Computed values

Experimentally, Al2O3 (phase not stated) has an electron affinity of 1.35 eV. Calculations on a (100)-oriented theta-Al2O3 surface (17.4 Å thick film) with PBE+D3 yield an electron affinity of 2.44 eV.
With DFT-LDA, we obtain for a free-standing 2D crystal of Ge2SbScSe5 in P3m1 (1-layer) (remark: doubtful) an electron affinity of 4.43 eV.
Calculations on a (010)-oriented beta-NaFeO2-type MgN2Si surface (12.9 Å thick film) with r2SCAN meta-GGA yield an electron affinity of 2.11 eV.
With r2SCAN+D3(BJ), we obtain for a (010)-oriented M'-O4TaY surface (5.5 Å thick film) an electron affinity of 2.66 eV.
With r2SCAN meta-GGA, we obtain for the (010) surface of Mg2CdZnO4 in Amm2 (16.0 Å film) an electron affinity of 4.48 eV.
Calculations on a free-standing 2D crystal of BiI6Sb with DFT (PBEsol) yield an electron affinity of 3.93 eV.
With DFT (PBEsol), we obtain for a (11-20)-oriented ordered Cd0.5Zn0.5S surface in R3m (6.0 Å thick film) an electron affinity of 4.02 eV.
Experimentally, CuInSe2 (chalcopyrite, I-42d) has an electron affinity of 4.7 eV. With MS2, we obtain for the (110) surface of chalcopyrite CuInSe2 in I-42d (8.2 Å film) an electron affinity of 4.26 eV.
Experiment gives OZn (P63mc) an electron affinity of 4.2 eV (approximate value). With DFT-LDA, we obtain for a (110)-oriented OZn surface in F-43m (6.4 Å thick film) an electron affinity of 4.97 eV.
Calculations on a (110)-oriented C surface in Fd-3m (H-capped slab of thickness 3.8 Å) with DFT-LDA yield an electron affinity of 1.27 eV.
With HSE06 hybrid DFT, we obtain for the (110) surface of KH in Fm-3m (15.9 Å film) an electron affinity of 0.85 eV.
Calculations on the (110) surface of Li2ClBr in P4/mmm (10.7 Å film) with DFT (PBEsol) yield an electron affinity of 1.38 eV.